* low-cristobalite SiO2(101) (single-silanol coverage: 4.9 nm⁻²), band of the C-H stretch of CH bonded to two C and Hf (5 modes per cell) at the reacting site after the step O-Hf(C5H5)(NMe2)(OH)* + H2O → O-Hf(C5H5)(OH)2* + HNMe2 (earlier: HfCp(NMe2)3 binds at O-H and loses NMe2 as HNMe2, then H2O replaces the grafted group's NMe2 with OH, releasing HNMe2), simulation cell of 1.6 nm²: PBEsol (remark: not checked against measurements; the product may have lower forms; rough, from few k-points) infrared intensity (per cell, summed over both in-plane directions) 4.2 km/mol
* Si(111), with one OH on each top Si atom, band of the bend of OH bonded to Si (4 modes per cell) at the reacting site after the step O-H* + SiMe3(NMe2) → O-SiMe3* + HNMe2, 1.2 nm² cell: PBEsol (remark: not checked against measurements; an idealized termination; the product may have lower forms; rough, from few k-points) infrared intensity (per cell, summed over both in-plane directions) 380 km/mol